Calculated properties

With r2SCAN, we obtain for a random substitutional alloy of SrxBa1−xBi2Ta2O9 (x = 0.5) (I4/mmm) (remark: The cell didn't keep the structure that is given, since the atoms of one kind of site moved 0.47 Å together, so its values are those of a distorted form) an E_mix of -16.7 meV atom⁻¹, a regular solution parameter Ω of -0.935 eV per shared site, a crystallographic density D_x of 8.75 g/cm³ and an excess volume relative to Vegard's law of 3.5 %.